With DFT (LDA), we obtain for Ba7CaZr8O24 [Pm-3m, no. 221] (remark: doubtful: it includes the strain energy of another functional's geometry) a formation energy of -3.84 eV per atom. Calculations on HfZr3O8 [P2, no. 3] with optB88-vdW (remark: doubtful: it includes the strain energy of another functional's geometry) yield a formation energy of -3.78 eV per atom. Calculations on ScRh5 [P6/mmm, no. 191] with DFT-PBE yield a formation energy of -0.17 eV per atom. Calculations on B2 TiPd [Pm-3m] with SevenNet-0 (machine-learned potential) yield a formation energy of -0.53 eV per atom. With optB88-vdW, we obtain for Ba3Si [P63/mcm] (remark: doubtful: it includes the strain energy of another functional's geometry) a formation energy of -0.09 eV per atom. With DFT (LDA), we obtain for Zr2N2O [I4/mmm, no. 139] (remark: doubtful: it includes the strain energy of another functional's geometry) a formation energy of -2.42 eV per atom. With PET-OMat-S (machine-learned potential), we obtain for VSnSe4 [P2/m, no. 10] (remark: doubtful: it includes the strain energy of another functional's geometry) a formation energy of -0.43 eV per atom. With DFT-PBEsol, we obtain for LiBiHf2O6 [R3, no. 146] a formation energy of -2.79 eV per atom. Calculations on CoNiAl2 [Cmmm, no. 65] with DFT-PBEsol yield a formation energy of -0.64 eV per atom. With RPBE, we obtain for Ba2ZrSnO6 [Fm-3m] a formation energy of -2.56 eV per atom. With DFT-PBEsol, we obtain for AgSn2As2 [R-3m] a formation energy of 0.01 eV per atom. With PBE+D3, we obtain for RbAgBrI [R3m] (remark: doubtful: it includes the strain energy of another functional's geometry) a formation energy of -1.10 eV per atom. With DFT (LDA), we obtain for Y2ScGaN4 [R3m] a formation energy of -1.63 eV per atom. With PET-MAD-S 1.6+D3(BJ) (machine-learned potential), we obtain for a sheet of Sc4SeS5 a formation energy of -1.99 eV per atom. Calculations on In4Ga3Sb6As [R3m, no. 160] with LAK (remark: doubtful: it includes the strain energy of another functional's geometry) yield a formation energy of -0.28 eV per atom. With PET-OMAD-S (machine-learned potential), we obtain for SnC3 [P-4m2, no. 115] a formation energy of 1.39 eV per atom. Calculations on PdCo2Ni [P4/mmm, no. 123] with PET-OMat-S (machine-learned potential) yield a formation energy of 0.07 eV per atom. Calculations on HfVTi2O8 [Cmmm, no. 65] with DFT-PBEsol yield a formation energy of -2.97 eV per atom. With DFT-PBE, we obtain for HgZnSeTe [R3m, no. 160] a formation energy of -0.38 eV per atom. Calculations on V2Ru3FeGa2 [Pn-3m] with DFT-PBE yield a formation energy of -0.38 eV per atom. With RPBE, we obtain for B3AlP4 [P-4m2, no. 115] (remark: doubtful: it includes the strain energy of another functional's geometry) a formation energy of -0.28 eV per atom. Calculations on LaAl2Ge2 [P-3m1] with PBE+D3(BJ) yield a formation energy of -0.46 eV per atom. With DFT-PBE, we obtain for HfZrGe2 [Pmmn, no. 59] a formation energy of -0.54 eV per atom. Calculations on NbFeSb [F-43m] with MACE-MPA-0+D3(BJ) (machine-learned potential) yield a formation energy of -0.41 eV per atom. With PET-OMat-S (machine-learned potential), we obtain for GeCSn6 [Cm, no. 8] a formation energy of 0.39 eV per atom. With SevenNet-0 (machine-learned potential), we obtain for ErHgSn [F-43m, no. 216] a formation energy of -0.43 eV per atom. Calculations on TiSiC2 [R3m, no. 160] with DFT-PBEsol (remark: doubtful: it includes the strain energy of another functional's geometry) yield a formation energy of -0.07 eV per atom. Calculations on Nb3SnS8 [Imm2, no. 44] with r2SCAN+D3(BJ)-ATM yield a formation energy of -0.96 eV per atom. With SCAN, we obtain for BaSrZrSnO6 [F-43m, no. 216] (remark: doubtful: it includes the strain energy of another functional's geometry) a formation energy of -3.10 eV per atom. Calculations on silica (SiO2) [P6_222, no. 180] with r2SCAN+D3(BJ) yield a formation energy of -3.03 eV per atom. When SiO2 (α quartz, P3121) is measured, the formation enthalpy is -911 kJ/mol (298.15 K). With PET-OMat-S (machine-learned potential), we obtain for NiPd [P-6m2, no. 187] a formation energy of 0.08 eV per atom. Calculations on Cu2ZnSnO4 [P4mm, no. 99] with r2SCAN+D3(BJ) yield a formation energy of -0.88 eV per atom.